Ti<sub>8</sub>Nd<sub>8</sub>O<sub>19</sub>Se<sub>9</sub> [Pm]
functional: r²SCAN
remark: without LO-TO splitting
highest optical phonon frequency at Γ: 946 cm-1

RuSbAs [Pmn2<sub>1</sub>]
functional: r²SCAN
remark: without LO-TO splitting
highest optical phonon frequency at Γ: 273 cm-1

PbSrO<sub>2</sub> [C2/c]
functional: r²SCAN
remark: without LO-TO splitting
highest optical phonon frequency at Γ: 381 cm-1

Ti<sub>3</sub>La<sub>2</sub>SrO<sub>10</sub> [Cmcm]
functional: r²SCAN
remark: without LO-TO splitting
highest optical phonon frequency at Γ: 891 cm-1

Na2LiAlF6 [Fm-3m]
functional: r2SCAN+rVV10
remark: without LO-TO splitting
highest optical phonon frequency at Γ: 637 cm-1

YCaLiN<sub>2</sub> [P3m1]
functional: r2SCAN+rVV10
remark: without LO-TO splitting
highest optical phonon frequency at Γ: 563 cm-1

PdNa<sub>2</sub>S<sub>2</sub> [Cmc2<sub>1</sub>]
functional: r²SCAN
remark: without LO-TO splitting
highest optical phonon frequency at Γ: 330 cm-1

IrI2Cl [C2/m]
functional: r2SCAN+rVV10
remark: without LO-TO splitting
highest optical phonon frequency at Γ: 280 cm-1

WTeO<sub>6</sub> [R-3]
functional: r²SCAN
remark: without LO-TO splitting
highest optical phonon frequency at Γ: 974 cm-1

chalcopyrite NaPN2 [I-42d]
functional: r²SCAN
remark: without LO-TO splitting
highest optical phonon frequency at Γ: 1110 cm-1

SnPbNa<sub>2</sub>F<sub>6</sub> [R3]
functional: r²SCAN
remark: without LO-TO splitting
highest optical phonon frequency at Γ: 383 cm-1

elpasolite Cs2KInF6 [Fm-3m]
functional: r²SCAN
remark: without LO-TO splitting
highest optical phonon frequency at Γ: 502 cm-1

HgAs<sub>2</sub>O<sub>6</sub> [P-31m]
functional: r²SCAN
remark: without LO-TO splitting
highest optical phonon frequency at Γ: 736 cm-1

Hg<sub>2</sub>As<sub>3</sub>I [C2/c]
functional: r2SCAN+rVV10
remark: without LO-TO splitting
highest optical phonon frequency at Γ: 260 cm-1

VNbUO<sub>8</sub> [P-1]
functional: r2SCAN+rVV10
remark: without LO-TO splitting
highest optical phonon frequency at Γ: 976 cm-1

KNbB<sub>2</sub>O<sub>6</sub> [R-3]
functional: r2SCAN+rVV10
remark: without LO-TO splitting
highest optical phonon frequency at Γ: 1229 cm-1